Computed values

| compound | symmetry | theory | remark | highest-frequency Γ mode without LO–TO splitting [cm⁻¹] |
|---|---|---|---|---|
| ZrTiS4Br4 | C2 | MACE-MPA-0+D3(BJ) (machine-learned potential) | without LO-TO splitting | 553 |